DFT results

crystal  theory  remark  enthalpy of reaction at 298 K [kJ/mol]
gas-phase reaction BH2Br → BH2 + Br  optB88-vdW//PBE0-D3(BJ)  not checked against measurements  436.9